Computed values

Compound & Case & Functional & Remark & Surface stress component parallel to the 7.04 Å lattice vector (positive = tensile) [N/m] & Tension-positive surface stress at right angles to the cell's 7.04 Å side [N/m] & Magnitude of the surface stress f$_{xy}$ (x along the 7.04 Å cell edge) [N/m] \\
\hline
unsupported 5-cation-layer HfO$_{2}$ (111) slab cleaved from the centrosymmetric orthorhombic Pbcn phase & Miller indices referred to a 4.9 × 5.7 × 5.2 Å cell, under -1.5% biaxial strain, clean surfaces & r2SCAN+rVV10 & not checked against measurements; it may have no barrier to the lower form; only metastable & 7.09 & 7.29 & 2.45 \\